First-principles data

Formula, Case, Functional, Remark, Result
a shorted capacitor of monoclinic (P21/c) Hf0.5Zr0.5O2 (001) between Rh(110) electrodes, "8 cation planes thick, ordered alloy, clamped to the polar phase's lattice, twofold axis a along the polar phase's long axis, fcc Rh strained to fit the film, abrupt single-domain model", LDA on r2SCAN+rVV10 geometries, not checked against measurements, total energy of the capacitor minus that of its polar-film counterpart -31 meV per formula unit; part of the energy relative to the polar capacitor that comes from the two interfaces and the field 0.10 J/m^2
shorted capacitor of tetragonal (P42/nmc) HfO2 (100) between O-ended IrO2(100) electrodes, "8 cation planes thick, clamped to the polar phase's lattice, pseudocubic indices, fourfold axis in the plane along the polar phase's long axis, rutile IrO2 strained to fit the film, abrupt single-domain model", RPBE on r2SCAN+rVV10 geometries, "not checked against measurements; the electrode is strained by up to 5.1%; the film didn't stay uniform, so its phase and any polarization are only the starting ones; an electrode reconstructed; the reference film became distorted at an interface", total energy of the capacitor minus that of its polar-film counterpart 3 meV per formula unit
a shorted capacitor of tetragonal (P42/nmc) Hf0.5Zr0.5O2 (100) between Ni(001) electrodes, "8 cation planes thick, ordered alloy, clamped to the polar phase's lattice, pseudocubic indices, fourfold axis in the plane along the polar phase's long axis, fcc Ni strained to fit the film, abrupt single-domain model", PBEsol on r2SCAN+rVV10 geometries, not checked against measurements, total energy of the capacitor minus that of its polar-film counterpart 80 meV per formula unit; part of the energy relative to the polar capacitor that comes from the two interfaces and the field 0.19 J/m^2